Simulation summary

formula	space group	case	method	density of electronic states g(E) within roughly 0.2 eV on either side of the Fermi level [states/eV per atom]
SnPd2Pt2	C2/m, No. 12	(110) surface plane, 10.2 Å film	LDA (VWN)	0.826